Crystal  System  Functional  Remark  Distance of closest approach (at 1 eV) [Å]  Distance of closest approach (at 3 eV) [Å]  Distance of closest approach (at 10 eV) [Å]  Distance of closest approach (at 30 eV) [Å]  Distance of closest approach (at 100 eV) [Å]  Distance of closest approach (at 300 eV) [Å]
two-atom system of uncharged Be and As in free space  lowest electronic state found, head-on collision, vs. center-of-mass energy  scalar-relativistic r²SCAN  not checked against measurements  1.571  1.465  1.251  0.986  0.706  0.505
two-atom system of uncharged Cl and Mn in free space  lowest electronic state found, head-on collision, vs. center-of-mass energy  scalar-relativistic ωB97M-V  not checked against measurements  1.634  1.557  1.396  1.179  0.904  0.695